Calculated properties

bilayer of WSSe (S-W-Se from the bottom) on WSSe (Se-W-S from the bottom) midway between AbA BcB and AbA CaC stacking, compressive normal stress of 8 GPa across the layers, letters run bottom to top, capital letters denote anions
functional: LDA
remark: not checked against measurements
stacking energy (enthalpy) relative to AbA BcB: 67.63 meV per unit cell
spacing of the atomic planes bounding the van der Waals gap: 2.545 Å